Calculated properties

With GFN1-xTB (tight binding), we obtain for a neutral silicon vacancy (V<sub>Si</sub>) (site 9 of 9) in monoclinic Ge<sub>4</sub>Si<sub>9</sub>C [Cm] (28-atom host supercell) a near-Fermi-level density of states (DOS, window half-width ≈ 0.4 eV) of 0.265 states/eV per atom. Calculations on the neutral zirconium self-interstitial (Zr<sub>i</sub>) in trigonal VZrAt<sub>6</sub> [P-31m] (vs. pure elements, 24 atoms/cell) with PBEsol (remark: doubtful: it includes the strain energy of another functional's geometry) yield an E<sub>form</sub> of 0.89 eV. Calculations on tetragonal AlPt<sub>2</sub>Hf<sub>2</sub>Sb [I-42d] with PBEsol yield a c<sub>33</sub> of 224.9 GPa, a c<sub>44</sub> of 78.05 GPa, a Poisson's ratio (Voigt–Reuss–Hill average) of 0.305, a longitudinal sound speed in the polycrystalline material of 4.447 km s⁻¹, a S-wave velocity of the polycrystalline material of 2.357 km s⁻¹ and an elastic Debye temperature θ<sub>D</sub> of 288.0 K. With PBEsol, we obtain for a neutral lanthanum vacancy (V<sub>La</sub>) (13-fold site) in orthorhombic ZnLa<sub>3</sub>O [Imma] (vs. pure elements, 30 atoms/cell) (remark: doubtful: a label or description may not fit the structure that was computed) an E<sub>form</sub> of 1.52 eV. Calculations on substitutional indium on the tin site (In<sub>Sn</sub>) in cubic SnPd<sub>7</sub> [Fm-3m] (site fraction 1/4) with r2SCAN yield a cell parameter a of 7.917 Å, a mean dopant–neighbour distance over the 12 closest atoms of 2.805 Å and a change in cell volume per atom of -0.068 %. With PBEsol, we obtain for trigonal Rh<sub>2</sub>MoTi<sub>3</sub> [P-3m1] a near-Fermi-level density of states (DOS, window half-width ≈ 0.4 eV) of 0.551 states/eV per atom, a Hill shear modulus of 89.69 GPa, a Young's modulus E in the Hill approximation of 235.4 GPa, a c<sub>11</sub> of 321.4 GPa, a c<sub>12</sub> of 148.7 GPa and a c<sub>13</sub> of 156.5 GPa. With PBEsol, we obtain for substitutional titanium on the niobium site (Ti<sub>Nb</sub>) in eta-carbide Cr<sub>3</sub>Nb<sub>3</sub>C (site fraction 1/12) (remark: doubtful: the average over energy may be far from the value at the Fermi level itself, and can even change the other way) a near-Fermi-level density of states (DOS, window half-width ≈ 0.4 eV) of 0.782 states/eV per atom. Calculations on the (10-11) surface of HfTi6Sn4 [R-3m] (9.5 Å film) with r2SCAN yield a work function of 3.84 eV.